Computed values

- In3Ga2P3As2 (Cm, #8), (010) facet, 4.1 Å film: r2SCAN (remark: doubtful: it includes the strain energy of another functional's geometry) surface formation energy 0.54 J/m²
- Ga2AlP2As (Cm, #8), neutral P_As defect, 36-atom cell, from the pure elements: PET-OMAD-S+D3(BJ) (machine-learned potential) formation energy -0.23 eV